When the reaction BH2* → BH* + H* (decomposition of an adsorbed fragment; the group's H moves to a surface Si atom that is three or more bonds from its site, and its B atom bonds to a surface Si atom that is two bonds from its site) at two neighbouring rebonded atoms at a step's foot (Si-BH2 and Si-H) on 2×1-reconstructed Si(001) with rebonded SB steps and no spectator adsorbates (cell cross-section 4.73 nm² parallel to the surface) is calculated with RPBE//r2SCAN+rVV10 (remark: not checked against measurements; a bare dimer is flat rather than buckled in some state; its electronic state is in doubt; the steps were kept buckled, though a level form with spins is lower in some methods; the surface rearranged as it relaxed), the reaction energy, E(products) − E(reactants) is -0.25 eV.
When the aqueous cleavage of the Si-O bond of Si(OSiH3)2F-OSiH3 (a cluster model of SiO2) by HO2⁻ (keeping its O-O bond) (3 further explicit waters, etchant at 1 mol/L, associative path) is calculated with ωB97M-V/SMD//B3LYP-D4 (remark: this method missed its lab check; another of the molecules may react from a side branch more easily), the Gibbs free energy of activation ΔG‡ at 25 °C for the greatest climb from the reactants or any previously reached minimum is 67.6 kJ mol⁻¹ and the base-10 logarithm of the per-bond Eyring rate in s⁻¹ at 25 °C and an etchant concentration of 1 mol L⁻¹ is 1.0.
We ran PBEsol ΔSCF on r2SCAN+rVV10 geometries on a C atom (in C8H23N2Si; bonded to 2 H, N and C; one of 4 alike) of reacted SiH2(NEt2)2 (turned into C8H23N2Si (with H from the slab, on Ga and O)) on InGaZnO4 (amorphous, 6.9 surface OH per nm²) (surface concentration Γ = 0.43 nm⁻²) (remark: not checked against measurements; one small patch, and a learned potential made the glass; the surface is metastable, as it has a lower form; other products may be lower) and found that its ΔEB C 1s (ref. C bonded to 2 H, N and C in gaseous BDEAS) is -0.46 eV.
When the breaking of the Ge-O bond in a cluster model of GeO2, Ge(OH)3-OGe(OH)3, on reaction with HF2⁻ in the aqueous phase (associative pathway, 2 additional explicit waters, etchant concentration 1 mol/L) is calculated with ωB97M-V/C-PCM//B3LYP-D4 (remark: this method missed its lab check), the Gibbs free energy of activation ΔG‡ at 25 °C for the greatest climb from the reactants or any previously reached minimum is 18.5 kJ mol⁻¹ and the base-10 logarithm of the per-bond Eyring rate in s⁻¹ at 25 °C and an etchant concentration of 1 mol L⁻¹ is 9.6.
We ran r²SCAN on a complex of a Sc substitutional on Hf and a W substitutional on Hf (Sc_Hf–W_Hf) in monoclinic hafnium oxide (q = +1) (remark: such values missed their lab check) and found that its initial-state O 1s BE shift vs. pristine bulk (one atom, 1.2 Å from defect center) is 0.79 eV, its initial-state O 1s BE shift vs. pristine bulk (one atom, 1.3 Å from defect center) is 1.26 eV, its initial-state O 1s BE shift vs. pristine bulk (one atom, 2.4 Å from defect center) is 1.53 eV, its initial-state O 1s BE shift vs. pristine bulk (one atom, 2.5 Å from defect center) is -0.10 eV, its initial-state O 1s BE shift vs. pristine bulk (one atom at 2.6 Å from the defect center, lower-valued of 2 distinct environments there) is 0.05 eV and its O 1s BE(defective) − BE(pristine), initial state only, single atom, higher-valued of 2 kinds of site at 2.6 Å from the defect centre is 0.38 eV.
When an O atom (bonded to 2 Ga and 1 Zn; 3.30 Å from the defect) at interstitial H (charge -1; as a hydroxyl; nearest metals Ga at 2.4 Å, Zn at 2.7 Å, Ga at 2.8 Å, Ga at 3.0 Å and Ga at 3.0 Å) in amorphous Ga-Zn-O with Ga:Zn = 2:1 is calculated with r²SCAN (remark: such values missed their lab check; a learned potential made the glass; metals trap two of the electrons), the ¹⁷O quadrupolar coupling constant C_Q is 4.85 MHz and the asymmetry parameter η of the electric field gradient tensor is 0.20.
We ran binary-encounter-Bethe (BEB) theory on G0W0 levels//ωB97X-D3(BJ) on gaseous GaCl2(dmae) (name: dichloro(2-dimethylaminoethoxo)gallium) (remark: this method missed its lab check) and found that its total electron-impact ionization cross section at the peak is 24.0 Å².
We ran HSE06 on a complex of a C substitutional on P and a P-on-In antisite defect (C_P–P_In) in indium phosphide (lowest-energy configuration for each charge state) and found that its (0/-) level relative to the valence band maximum is 1.32 eV, its pressure dependence of the (0/-1) level above EV, d(ET − EV)/dP is 57 meV/GPa and its pressure dependence of the (0/-1) level depth below EC, d(EC − ET)/dP is 31 meV/GPa.
When the band of the rock of CH3 bonded to N (mixed with the antisymmetric N-C stretch of CH3 bonded to N; the 2nd highest in wavenumber of 3 such; 8 modes per cell) at the reacting site after the step O-H* + Mo(NMe2)4 → O-Mo(NMe2)3* + HNMe2 on alpha-cristobalite SiO2 (101) surface carrying 4.9 × 10¹⁴ single silanols/cm² (cell covering 1.6 square nanometres) is calculated with r2SCAN+rVV10 (remark: such values missed their lab check in r2SCAN+rVV10; the product may have lower forms), the intensity-weighted mean harmonic frequency is 1065 1/cm and the harmonic wavenumber with deuterium substituted for hydrogen is 835 1/cm.
We ran PBE0-D3(BJ)/SMD//B3LYP-D4 on the aqueous cleavage of the Si-Ge bond of Si(OH)3-Ge(GeH3)3 (a cluster model of SiGe) by HF2⁻ (3 further explicit waters, etchant at 1 mol/L, associative path) (remark: this method missed its lab check) and found that its ΔG(separated reactants → reactant complex) at 25 °C is -2.0 kJ mol⁻¹, its Gibbs energy of activation Δ‡G for TS1 measured from the isolated reactants (formation of the Si-F bond, 25 °C) is 55.4 kJ mol⁻¹, its free-energy difference at 25 °C (first intermediate, an adduct, minus separated reactants) is 28.9 kJ mol⁻¹, its relative free energy of TS2 at 25 °C (Si-Ge cleavage, separated reactants taken as zero) is 29.1 kJ mol⁻¹, its second-intermediate free energy referenced to the free reactants (bond broken, entering group bonded to the centre, 25 °C) is -9.7 kJ mol⁻¹ and its free energy at 25 °C of the third activated complex (3 hydrogen transfers) with the separated reactants taken as zero is 17.3 kJ mol⁻¹.
When the reaction Cu(C2H5)* → Cu* + C2H5* on Al/Cu-terminated η2-CuAl(001) (axes b < c < a) is calculated with r2SCAN+rVV10//rev-vdW-DF2 (remark: this method puts whole depositions too far uphill), the reaction energy with each species adsorbed separately is 0.29 eV.
We ran r²SCAN on interstitial oxygen near the interfaces of SiO2 on the polar basal faces of 4H-SiC (2.0 Å into the amorphous SiO2 from interface 2, the C face, (000-1), of 4H-SiC against SiO2, bonded to 1 O + 1 Si at charge 0, bonded to 2 Si at charge -2) (remark: one site in one model; its rebonding leaves an atom further out short of a bond; not converged with the cell's size; its depth differs with its charge; the same calculation in HSE06 missed its lab check) and found that its effective correlation energy U_eff at charge state -1 is 1.31 eV.
We ran LAK on r2SCAN geometries on an In atom (bonded to 6 O at 2.08 to 2.39 Å) in amorphous phase of In-Ga-Zn-O with 4:1:1 cation stoichiometry (non-defective cell, melt-quench realization 5) (remark: such values missed their lab check, which had only other elements; a learned potential made the glass) and found that its indium-115 quadrupolar coupling C_Q is 183 MHz.
When a loss peak (mostly the N-H stretch of weakly hydrogen-bonded NH bonded to two Si) in the infrared difference spectrum (after less before, reacting groups only, field normal to the surface, 20 cm-1 line width) of the step N-H* + HfBr4 → N-HfBr3* + HBr on β-Si3N4(0001) covered with NH2 (6.0 nm⁻²) and NH (6.0 nm⁻²) (cell covering 1.5 square nanometres) is calculated with r2SCAN+rVV10 (remark: such values missed their lab check in r2SCAN+rVV10; the product may have lower forms), the harmonic normal-mode frequency is 3395 1/cm.
We ran r²SCAN on an O atom (bonded to 1 In and 2 Zn; 2.76 Å from the defect) at interstitial H (charge +1; as a hydroxyl; nearest metals Zn at 2.3 Å, Zn at 2.5 Å, In at 2.8 Å, In at 2.8 Å and In at 3.0 Å) in amorphous In-Zn oxide (In:Zn = 1:3) (remark: such values missed their lab check; a learned potential made the glass; includes a lasting rearrangement of the glass) and found that its ¹⁷O quadrupolar coupling constant C_Q is 4.33 MHz and its asymmetry parameter η of the electric field gradient tensor is 0.57.
When a vacancy of O next to interstitial H in cubic Y2O3 [Ia-3] (charge +1, C1 symmetry, local vibrational mode: the highest of 3) is calculated with r²SCAN (remark: the H fills the vacancy), the mode frequency (harmonic) is 1093 1/cm and the wavenumber ν̃ in the harmonic approximation for ²H on the defect's H site is 781 1/cm.